Computed values

At the r²SCAN+rVV10 level, a freestanding (001)-oriented HfO2 thin film 6 cation layers thick, cut from the ferroelectric orthorhombic Pca2_1 phase (polar axis c, 1×2 cell, with 2 × (OH⁻ added on the positive face and H⁺ added on the negative face), doped with 1 Nb for Hf and 1 N for O per 52 Å² cell, dopants in the middle layers) (remark: not checked against measurements) shows an average effective coordination number of Nb of 5.9, an average nearest-neighbor bond length of Nb of 2.036 Å, an average q_Bader(Nb) of 2.75 e, a mean number of cations bound to N of 4, an average nearest-neighbor bond length of N of 2.140 Å and an average q_Bader(N) of -1.57 e.